Task: estimate the PBEsol result for Lu2Nb2S3O5 (No. 1).
Answer: mh* (harmonic average over directions) 0.836 mₑ, Voigt–Reuss–Hill shear modulus 43.44 GPa, Young's modulus (Voigt–Reuss–Hill average) 114.8 GPa, frequency of the highest optical mode at Γ in the computed cell 735.0 cm⁻¹, Voigt-Reuss-Hill Poisson ratio ν_VRH 0.322 and vL (polycrystal) 5.070 km s⁻¹

Q: What does MS-B86bl give for K2PdO2 (Cmc21)?
A: The mh* (harmonic average over directions) is 2.599 mₑ.

Task: estimate the PBEsol result for Sr2PtSe (No. 166).
Answer: mh* (harmonic average over directions) 0.262 mₑ, Voigt–Reuss–Hill shear modulus 24.67 GPa, Young's modulus (Voigt–Reuss–Hill average) 63.04 GPa, stiffness matrix element C11 77.60 GPa and stiffness matrix element C12 26.42 GPa

Q: What does mBEEF give for Rb5NaO2Te (No. 123)?
A: The mh* (harmonic average over directions) is 2.853 mₑ.

Task: estimate the r2SCAN result for MgSc2ZrO6 (R3) (remark: doubtful).
Answer: mh* (harmonic average over directions) 2.941 mₑ

Q: What does r2SCAN give for FrLi3S2 (No. 164)?
A: The mh* (harmonic average over directions) is 2.973 mₑ.

Q: What does r2SCAN give for Zn5S4Se (No. 160)?
A: The mh* (harmonic average over directions) is 0.431 mₑ.

Task: estimate the HSE06+D3(BJ) result for AlInGa2O6 (Cm) (remark: doubtful).
Answer: mh* (harmonic average over directions) 1.447 mₑ

Task: estimate the mBJ result for SrGeF (No. 166).
Answer: mh* (harmonic average over directions) 1.997 mₑ

Q: What does r2SCAN give for delafossite copper tantalum nitride (using the NaTaN2 cell parameters)?
A: The mh* (harmonic average over directions) is 0.940 mₑ.

Task: estimate the r2SCAN result for Sr4Se3S (No. 221).
Answer: mh* (harmonic average over directions) 0.481 mₑ, frequency of the highest optical mode at Γ in the computed cell 169.5 cm⁻¹ and excess enthalpy over a mechanical mixture of Fm-3m SrS and Fm-3m SrSe 10.18 meV atom⁻¹

Task: estimate the HSE06 result for Ra2SrCaBr8 (No. 12) (remark: doubtful).
Answer: mh* (harmonic average over directions) 1.084 mₑ